HSE06 hybrid DFT gives the (10-10) face of CsMgBr3 (P6_3/mmc) (6.5 Å slab) an electron affinity of 1.20 eV.

rev-vdW-DF2 predicts that Ge2BiNbO6 (P1) has a volume of 16.2 Å³ per atom.

PET-OMat-S (machine-learned potential) gives La4Co2SiGe3 (Cm) an energy of formation of -0.67 eV per atom.

BEEF-vdW gives a (010) thin film of MnIr5 (~11 Å thick, outermost Ir replaced by Pt) a net moment of 0.53 μB per atom.

DFT (PBEsol) gives the (010) surface of Si2GeSn (Fmm2) (14.5 Å film, hydrogen-capped) an ionization potential of 4.23 eV.

r2SCAN meta-GGA gives a Vac(N)^{0} center (site 1 of 5) in Hf4Ti2CN5 (P3m1) (48-atom host supercell, chemical potentials taken from the elemental phases) a defect formation energy of 3.16 eV.

DFT-LDA predicts that a Te(Sb) center (site 4 of 6) in In5AlSb6 (P3m1) (1 in every 18 substituted) (remark: doubtful: it includes the strain energy of another functional's geometry) has a substitution energy of 0.18 eV.

MS0 gives a Vac(F)^{0} center in BaSiF6 (Fm-3m) (calculated in a cell of 32 atoms) a net spin moment of the cell of 1 μB and a largest spin moment on one atom of 0.192 μB.

DFT (PBEsol) predicts that a Si(Sb) center in KBaSb (F-43m) (1 in every 8 substituted) has a substitution energy of 2.74 eV.

r2SCAN meta-GGA gives the (010) face of KBa2BiO5 (Immm) (12.9 Å slab) a surface energy of 0.73 J/m².

PBEsol+DMFT gives VW2CN2 (P-6m2) a largest lasting moment of a d shell in the paramagnet of 0.176 μB and a largest instantaneous moment of a d shell of 1.708 μB.

HSE06 hybrid DFT gives the (11-20) face of Pd5AgSn3 (P6_3/mcm) (7.9 Å slab) a work function of 4.48 eV.

BLYP predicts that MgZn5S3Te3 (P3m1) has a theoretical widest gap near the Fermi level of 0.321 eV and a theoretical gap between filled and empty levels of 0.321 eV.

HSE06 hybrid DFT gives the (001) face of KInS (Cmcm) (9.0 Å slab) (remark: doubtful: it includes the strain energy of another functional's geometry) a surface energy of 0.20 J/m².

mBJ gives NbNO (C2/m) a hole mass (harmonic mean over directions) of 1.368 m_e.

HSE06+D3(BJ) gives a Cd(Ga) center (next to 1 Ga and 3 S) in InGa3Se3S (R3m) (1 in every 12 substituted) (remark: doubtful: it includes the strain energy of another functional's geometry) a substitution energy of 1.20 eV.